(1,3-cyclohexadiene)(p-cymene)ruthenium adsorbed on a full inhibitor layer of acetylacetone (enol) (bound by Hacac → C5H7O2* + ½ H2; 3.4 per nm²) on bare TiN(100) (1.78 nm² cell) was studied in transition-state theory on rev-vdW-DF2//r2SCAN+rVV10 (remark: not checked against measurements; its electronic state is in doubt; with estimated vibrations), where its base-10 logarithm of the rate constant for desorption of the intact molecule in s⁻¹ at 150 °C equals 12.6. The reaction RuCp2 → Ru(C5H5)* + C5H5* (RuCp2 = bis(cyclopentadienyl)ruthenium) on bare amorphous HfO$_2$ substrate (surface cell area 1.19 nm²) was studied in optB88-vdW//r2SCAN+rVV10 (remark: not checked against measurements; one patch of a glass that a learned potential made), where its final-state energy with products adsorbed, relative to reactants at infinite separation equals -0.78 eV. Within transition-state theory on r2SCAN+rVV10, the reaction [C5H4N]* + Ru(tmm)(CO)3 → [C5H4N]Ru(tmm)(CO)2* + CO (Ru(tmm)(CO)3 = tricarbonyl(trimethylenemethane)ruthenium) at a full inhibitor layer of pyridine (bound by pyridine → C5H4N* + ½ H2; 4.7 per nm²) on bare (111) face of copper (at a gas pressure of 10 Pa, in a 1.48 nm² simulation cell) (remark: not checked against measurements; from a constrained structure, not a true saddle; the final products' energy is unknown; with estimated vibrations) is found to have a log10 of the net rate per site in s⁻¹ at 150 °C, for this reaction in the absence of competing ones of -37.7, a log10 of the net rate per site in s⁻¹ at 250 °C, for this reaction in the absence of competing ones of -30.7 and a log10 of the net rate per site in s⁻¹ at 350 °C, for this reaction in the absence of competing ones of -25.9. The reaction O-H* + Ru(EtCp)(NC4H4) → O-Ru(EtCp)* + pyrrole (Ru(EtCp)(NC4H4) = (ethylcyclopentadienyl)(pyrrolyl)ruthenium) at a full inhibitor layer of (dimethylamino)trimethylsilane (bound by SiMe3(NMe2) + H* → SiC3H9* + C2H7N; 2.8 per nm²), less one molecule per cell, on amorphous SiO$_2$ with 4.1 OH/nm² (at a gas pressure of 10 Pa, in a 1.45 nm² simulation cell) was studied in transition-state theory on r2SCAN+rVV10 (remark: not checked against measurements; from a constrained structure, not a true saddle; one patch of a glass that a learned potential made; the slab has a lower form; the top may be a constrained point on the way into the layer; with estimated vibrations), where its activation energy for reaction out of the adsorbed state from the Arrhenius equation at 250 °C equals 1.04 eV, its log10(ν / s⁻¹) of the reaction out of the adsorbed state at 250 °C equals 11.8, its log10 of the surface reaction rate constant relative to the adsorbed state, k in s⁻¹, T = 250 °C equals 1.8, its log10 of the backward rate constant (s⁻¹) at 250 °C equals 6.9 and its log10 of the reaction probability per surface collision at 250 °C equals -11.0. Within r2SCAN+rVV10, tricarbonyl(trimethylenemethane)ruthenium adsorbed on a full inhibitor layer of (dimethylamino)dimethyl(3,3,3-trifluoropropyl)silane (bound by SiMe2(C2H4CF3)(NMe2) → SiC7H15NF3* + ½ H2; 1.9 per nm²), less one molecule per cell, on bare (0001) face of ruthenium (surface cell area 1.57 nm²) (remark: not checked against measurements) is found to have a ΔE$_{ads}$ for the molecularly adsorbed state (negative = stable) of -1.28 eV. Within rev-vdW-DF2//r2SCAN+rVV10, HfCl4 adsorbed on a full inhibitor layer of pyridine (bound by pyridine → C5H4N* + ½ H2; 4.2 per nm²) on bare (111) face of platinum (surface cell area 1.67 nm²) (remark: not checked against measurements) is found to have a ΔE$_{ads}$ for the molecularly adsorbed state (negative = stable) of -0.41 eV. The reaction MoO2Cl2 → MoOCl2* + O* at a full inhibitor layer of butanethiol (bound by BuSH → C4H9S* + ½ H2; 6.1 per nm²), less one molecule per cell, on bare (110) face of tungsten (surface cell area 1.48 nm²) was studied in rev-vdW-DF2//r2SCAN+rVV10 (remark: not checked against measurements; the reference layer relaxed to a lower form; the top may be a constrained point on the way into the layer), where its ΔE$_{TS}$ (vs. separated reactants) equals -0.52 eV and its ΔE‡ shift of the TS level by the inhibitor (inhibited − uninhibited, best site on each) equals 3.85 eV. The reaction Ru(chd)(CO)3 → RuC9H8O3* (in which its C bonds to the surface's O; Ru(chd)(CO)3 = tricarbonyl(1,3-cyclohexadiene)ruthenium) on disordered RuO2 layer on Ru(0001), with 3.8 OH per nm² (a model of ruthenium's native oxide) (1.57 nm² cell) was studied in r2SCAN+rVV10 (remark: one patch of a glass that a learned potential made), where its d$_{TS}$(C–O) of the bond formed in the reaction equals 2.56 Å and its lower limit of the transition-state imaginary frequency equals 46 1/cm.